{"formula": "chlorine at the coincidence-lattice interface of iridium (111) with the nitrogen-terminated (0001) face of WC-type TaN", "case": "one solute per 1.02 nm² of interface, lattice-matched at 16:13 surface cells with a 13.9° twist, mismatch strain of 2.7% and 2.7% taken up by TaN", "xc": "RPBE", "remark": "not checked against measurements; an idealized interface, with no sites tried inside the TaN", "segregation energy at the preferred site with respect to the substitutional position in bulk Ir (negative = exothermic) [eV]": -3.78}
{"formula": "Ta at the Σ3 (112)[1-10] symmetric tilt grain boundary in fcc Ir", "case": "substituting for Ir 1.4 Å from the boundary plane, one solute atom per 0.72 nm²", "xc": "r2SCAN meta-GGA", "remark": "this method missed its lab check", "segregation energy relative to a substitutional site in bulk Ir (negative = favorable segregation) [eV]": 0.22}